Calculated properties

a KRhSe2(11-20) slab in R3m, no. 160 (5.7 Å film) was studied in HSE06, where its E_vac − E_CBM equals 3.53 eV.
Within HSE06, a sodium peroxide(0 1 0) slab in Immm, no. 71 (12.1 Å film) is found to have an E_vac − E_CBM of 1.83 eV.
Within HSE06, a PbAl2TiO6(0 0 1) slab in C2/c, no. 15 (8.3 Å film) is found to have an E_vac − E_CBM of 3.07 eV.
Within LDA, the (001) surface of scheelite-type CaMoO4 in I41/a (11.3 Å film) is found to have an E_vac − E_CBM of 4.47 eV.
a B2NP(1 1 0) slab in Pmc21, no. 26 (5.0 Å film) was studied in SCAN, where its E_vac − E_CBM equals 3.02 eV.
Within r²SCAN+rVV10, a nanosheet of Mo2STe3 in C2/m, no. 12 (4 layers) is found to have an E_vac − E_CBM of 3.86 eV.
Within LDA, the (10-10) surface of ZnPbF6 in R-3 (4.6 Å film) is found to have an E_vac − E_CBM of 8.46 eV.
The point defect V_Si⁰ (site 1 of 2) in a sheet of silicon diarsenide (48-atom cell) was studied in PBEsol, where its E_vac − E_CBM equals 4.65 eV.
Within LDA, a sheet of InGeS3 in P-31m (2 layers) is found to have an E_vac − E_CBM of 4.94 eV.
Within r²SCAN+rVV10, a lead hexafluorozirconate(1 1 0) slab in Cmme, no. 67 (9.3 Å film) is found to have an E_vac − E_CBM of 3.00 eV.
a Ti2N2S(0 1 0) slab in Cmc21, no. 36 (8.9 Å film) was studied in optB88-vdW, where its E_vac − E_CBM equals 4.41 eV.
a LuTeH(11-20) slab in P-6m2, no. 187 (9.6 Å film) was studied in SCAN+rVV10, where its E_vac − E_CBM equals 3.35 eV.